* diamond (C), complex of a substitutional As impurity and a substitutional Mg impurity, energetically preferred configuration in each charge state: DD-r2SCAN donor level (+1/0) above E$_v$ 2.49 eV, pressure coefficient of the (+1/0) charge transition level with respect to the valence band edge 9 meV/GPa, linear pressure coefficient of E$_{CBM}$ − ε(+1/0) -4 meV/GPa
* amorphous Si$_2$N$_2$O substrate exposing 1.7 NH$_2$, 3.4 OH and 3.4 NH sites per square nanometer, reaction O-H* + MoCl5 → O-MoCl4* + HCl at a full inhibitor layer of (dimethylamino)trimethylsilane (bound by SiMe3(NMe2) + H* → SiC3H9* + C2H7N; 2.5 per nm²), less one molecule per cell,, A = 1.18 nm² per cell: r2SCAN+rVV10 (remark: an unconfirmed saddle; one patch of a glass that a learned potential made; the slab has a lower form) reacting Mo–O bond distance at the saddle point 2.20 Å, reacting O–H bond distance at the saddle point 1.04 Å, reacting Mo–Cl bond distance at the saddle point 3.20 Å, reacting H–Cl bond distance at the saddle point 1.84 Å, reacting H–N bond distance at the saddle point 2.55 Å
* cubic RuAl [Pm$\bar{3}$m, no. 221], freestanding 2.95 nm thick membrane with (110) surface orientation, made, slab of 14 atomic layers, ordered O adlayer (7.9 atoms/nm²) on the top surface, 300 K, transport along [001], projected onto atomic spheres: r²SCAN (remark: magnetic here, unlike the bulk, perhaps spuriously; functionals differ widely on its moments) fraction of the ballistic conductance carried by the adsorbed O atoms 0.4 %, ballistic conductance projected onto layer 1 from the top (Al + Ru), normalized to the total 6.7 %, ballistic conductance projected onto layer 2 from the top (Al + Ru), normalized to the total 6.9 %, ballistic conductance projected onto layer 3 from the top (Al + Ru), normalized to the total 5.6 %, ballistic conductance projected onto layer 4 from the top (Al + Ru), normalized to the total 7.5 %, ballistic conductance projected onto layer 5 from the top (Al + Ru), normalized to the total 7.4 %
* gas-phase reaction SnMe3(iPr-amd) → SnMe3 + iPr-amd, iPr-amd: N,N'-diisopropylacetamidinato: a collision-limit estimate on ωB97M-V//PBE0-D3(BJ) (remark: not checked against measurements) log10 of an upper bound on the high-pressure rate constant in s⁻¹ at 200 °C -13.1, log10 of an upper bound on the high-pressure rate constant in s⁻¹ at 300 °C -7.2, log10 of an upper bound on the high-pressure rate constant in s⁻¹ at 400 °C -3.1
* B$_2$H$_6$/Ge(100) adsorption system, bare p(2×2) substrate with buckled dimers, adsorbed without dissociation, 0.78/nm²: RPBE-D3//r2SCAN+rVV10 (remark: the same calculation in r2SCAN+rVV10 missed its lab check; at best metastable, as a reacted form is lower in r2SCAN+rVV10) adsorption energy E$_{ads}$ (negative = exothermic) -0.28 eV
* CaZn5 [P6/mmm], averaged over orientations, single crystal with fully diffuse surfaces: RPBE + a Boltzmann size-effect model (remark: not checked against measurements; its bulk resistivity comes from a calculation that missed its lab check) thin-film resistivity at 295 K and 5 nm thickness 28.7 μΩ·cm, thin-film resistivity at 295 K and 10 nm thickness 22.3 μΩ·cm, thin-film resistivity at 295 K and 20 nm thickness 19.0 μΩ·cm, thin-film resistivity at 295 K and 50 nm thickness 17.1 μΩ·cm
* defect complex of an oxygen vacancy and an added hydrogen atom near the a-SiO$_2$/a-InGaZnO$_4$ heterointerface (model 2), 6.4 Å from interface 2 on the amorphous InGaZnO$_4$ side: HISS (remark: one site in one model; includes a wider rearrangement of the stack; a lower structure may be missing; the passivant doesn't stay bonded at the defect; not checked against measurements) E$_{bind}$ of H (isolated-atom reference, positive = stable against loss of the atom), E$_F$ at the amorphous InGaZnO$_4$ VBM 5.98 eV, binding energy of H relative to a free H atom (positive if bound), Fermi level at midgap of amorphous InGaZnO$_4$ 4.21 eV, binding energy of H relative to a free H atom (positive if bound), Fermi level at the CBM of amorphous InGaZnO$_4$ 2.43 eV
* two-layer H-MoTe$_2$ slab with parallel orientation and AbA-BcB stacking order, P = 8 GPa along the layer normal, ABC notation starting at the bottom, uppercase for anion sites: rev-vdW-DF2 (remark: not checked against measurements; sensitive to the choice of valence shells) vertical distance between the nearest atomic planes of adjacent layers 2.854 Å
* zinc blende Ge$_{0.5}$Si$_{0.5}$, substitutional Re on the Si site, ordered structure, -1 charge state, defect concentration 1×10²⁰ cm⁻³, electron-phonon scattering neglected: r2SCAN + T-matrix and Boltzmann transport (remark: this method missed its lab check on dopants that give free carriers; the real, disordered material conducts heat much less well) lattice thermal conductivity at 300 K with defect scattering from the mass difference only 42.4 W/(m K), κ$_{lat}$ at 300 K with the defect modeled as a pure force-constant perturbation 85.4 W/(m K)
* TiSi2 [Fddd], interstitial Pt: r²SCAN Bader charge on Pt -2.92 e, Pt site moment, m(Pt) 0.0 μ_B, defect relaxation volume 27.8 Å^3, nearest Pt–Si separation 2.23 Å, nearest Pt–Ti separation 2.64 Å
* single Cu atom adsorbed on the pristine β-Si$_3$N$_4$(0001) surface: rev-vdW-DF2 (remark: the same calculation in r2SCAN+rVV10 missed its lab check on metal adatoms; the surface is metastable, as it has a lower form) adsorption energy relative to the free atom (negative = bound) -3.116 eV
* ZB GaAs, substitutional Fe on the Ga site: DD-RSH-CAM (remark: this method missed its lab check) max. stable charge state q 0.00 e, lowest stable charge state -1 e
* amorphous SiO$_2$ with 4.1 OH per 100 Å² of surface, trichloro(cyclopentadienyl)hafnium adsorbed on a full inhibitor layer of acetic acid (bound by AcOH + OH* → C2H3O2* + H2O; 3.4 per nm²), A = 1.45 nm² per cell: ωB97M-V//r2SCAN+rVV10 (remark: not checked against measurements; one patch of a glass that a learned potential made; the slab has a lower form) adsorption energy for molecular (undissociated) adsorption, negative if favorable -1.01 eV
* the gas-phase reaction Al(CH2CHCH2)(N(CH3)2)2 → AlH(CH2CHCH2)(N(CH3)2) + CH3NCH2: rev-vdW-DF2//PBE0-D3(BJ) (remark: the same calculation in ωB97M-V missed its lab check on main-group barriers; the saddle lies below the separated products) enthalpy barrier at 298 K for one step 147.9 kJ mol⁻¹
* 4H-SiC, O in an interstitial position, 4H polytype, charge -1, spin 1/2, about Cs symmetry, nucleus: C with 4 Si at 1.89 to 1.90 Å, 3.52 Å from the atom with the most spin, mean of 2 alike: r2SCAN on HSE06 geometries (remark: this charge is never the stable one; probably depends on the cell's size; in a test radical the isotropic part was over 25% off the all-electron value) carbon-13 contact hyperfine coupling 39.1 MHz, axial component b of the carbon-13 hyperfine tensor (A∥ = a + 2b) 0.13 MHz
* gas-phase dissociative ionization e⁻ + Rh(EtCp)(CO)2 → Rh(EtCp)(CO) + CO⁺ + 2 e⁻: B2GP-PLYP-D3(BJ)//ωB97X-D3(BJ) (remark: not checked against measurements; a ground state's spin is unsure) thermochemical threshold E$_{th}$(0 K) 16.50 eV
* aqueous-phase [SiO(C$_2$H$_5$O$_2$)(OH)$_2$]−, tetrahedral, singlet, ligand bound by 1 alcohol O, protonated at alcohol O; ligand, in any protonation state: ethylene glycol: B3LYP-D4/C-PCM with 12 explicit outer waters mean bond length from Si to the ligand's alcohol O 1.672 Å, mean Si=O distance 1.589 Å, Si–O(H) bond length (avg.) 1.647 Å, no. of H-bonds donated to outer H₂O 2, number of H-bonds accepted from outer-shell waters 7
* gas-phase ion-pair formation e⁻ + SnMeF2 → SnMeF⁺ + F⁻ + e⁻: PBE0-D3(BJ)//ωB97X-D3(BJ) (remark: not checked against measurements) thermochemical threshold E$_{th}$(0 K) 8.89 eV
* rhombohedral-stacked WS$_2$ bilayer in the AbA BcB configuration, stacking written from the bottom layer up, anion sites capitalized, field-effect doping with two symmetric gates, 300 K electronic temperature, no relaxation upon doping: rev-vdW-DF2 (remark: not checked against measurements; rough if the carriers fill a light pocket) Fermi-level offset E$_F$ − E$_v$ at a p-type sheet carrier concentration of 3×10¹³ cm⁻² -72 meV, Fermi-level offset E$_F$ − E$_v$ at a p-type sheet carrier concentration of 1×10¹³ cm⁻² -11 meV, Fermi-level offset E$_F$ − E$_v$ at a p-type sheet carrier concentration of 0.3×10¹³ cm⁻² 30 meV, E$_F$ − E$_C$ at n = 0.3×10¹³ cm⁻² -82 meV, E$_F$ − E$_C$ at n = 1×10¹³ cm⁻² -49 meV, E$_F$ − E$_C$ at n = 3×10¹³ cm⁻² -14 meV
* CH$_2$C on O-precovered Ir(111) (3.9 O/nm²), in-plane cell area 1.03 nm²: rev-vdW-DF2 shortest C–Ir bond length between adsorbate and surface 1.99 Å, adsorbate C–C bond length 1.41 Å, carbon–hydrogen bond length in the adsorbate 1.09 Å
* α-Al$_2$O$_3$, complex of substitutional N on the O site and substitutional N on the O site, charge +1, spin 1/2, about C1 symmetry, nucleus: Al with 4 O at 1.76 to 2.22 Å and 2 N at 1.86 to 2.05 Å, 2.05 Å from the atom with the most spin: HSE atomic spin population (Voronoi partitioning) 0.024 electrons, s-orbital spin population in the atom's PAW sphere -0.002 electrons, PAW-sphere p spin population of the atom 0.005 electrons, N$_d$↑ − N$_d$↓ in the atom's PAW sphere 0.012 electrons
* CH3CCHCC adsorbed on Mo(321): rev-vdW-DF2 shortest C–Mo bond length between adsorbate and surface 2.07 Å, longest C-C bond length in the adsorbate 1.51 Å, carbon–hydrogen bond length in the adsorbate 1.10 Å
* hydroxylated wurtzite ZnO(0001), with 5.6 bridging OH per nm², surface O atom (bonded to H and Zn, and to B of the adsorbate; 0.7 Å above the adsorbate-free surface's top heavy atom) beside reacted BCl3 (split into BCl (on O) and 2 × Cl (on Zn)), coverage 0.92 per nm²: HSE06 ΔSCF on r2SCAN+rVV10 geometries (remark: its lab check passed, but had no case like this; the slab has an unscreened polarization field; the slab's own field lowers the top's lines by roughly 0.2 eV against the substrate's; other products may be lower) oxygen 1s ionisation energy referred to the adsorbate-free surface's vacuum level after calibration against a single measured line 536.87 eV, O 1s chemical shift referenced to the substrate's own O 1s line 3.76 eV
* clean W(110) vs. a-Si$_3$N$_4$ bearing 4.3 NH$_2$/nm² and 4.3 NH/nm², initial uptake of HfCl4 after the inhibitor butanoic acid (100 Pa; a layer with a one-molecule gap in each cell wherever it stays), P$_{prec}$ = 10 Pa: transition-state theory on optB88-vdW//r2SCAN+rVV10 (no better than guessing on published processes) (remark: r2SCAN+rVV10 missed its lab check on sticking probabilities; first steps on ideal surfaces, not a film's selectivity; one patch of a glass that a learned potential made; the limits are for a further step that takes 1 s or no time; the slab has a lower form; this approach missed its lab check on selectivity; uptake on W(110) is rough) lower estimate of log10 of the relative uptake rate, W(110) vs. Si$_3$N$_4$, at T = 150 °C 0.0, lower estimate of log10 of the relative uptake rate, W(110) vs. Si$_3$N$_4$, at T = 250 °C 0.0, log10(uptake rate on W(110) / uptake rate on Si$_3$N$_4$) at 150 °C, upper limit 6.5, log10(uptake rate on W(110) / uptake rate on Si$_3$N$_4$) at 250 °C, upper limit 6.2